DFT results

| Formula | Space group | Method | Volume [Å³/atom] |
|---|---|---|---|
| Hf2CN | Pmmn, #59 | PET-OMAD-S (machine-learned potential) | 11.8 |
| AgIr | P-6m2, #187 | PET-OMat-S (machine-learned potential) | 15.9 |